DFT results

crystal  system  functional  remark  net s spin on the atom (in its PAW sphere) [electrons]  net p spin on the atom (in its PAW sphere) [electrons]
low-density a-InGaZnO4 (ρ = 5.53 g/cm³)  O atom (neighbours Ga at 1.80 Å (which has 3 O), Zn at 1.98 Å (4 O), In at 2.20 Å (4 O); 2.89 Å from the defect) at an O vacancy holding one H (charge 0; as H on metal; the missing O was bonded to 1 In, 2 Ga and 1 Zn; nearest metals Ga at 1.8 Å, In at 2.5 Å, Ga at 2.6 Å, Zn at 2.6 Å and Zn at 3.3 Å)  HSE06 on r2SCAN geometries  a learned potential made the glass; it may ionize in a larger cell; this form is never the stable one in HSE06  0.006  0.053